DFT results

| Crystal | Space group | Theory | Enthalpy of formation [eV per atom] |
|---|---|---|---|
| Pd6CdSb | P4/mmm | N12 | -0.42 |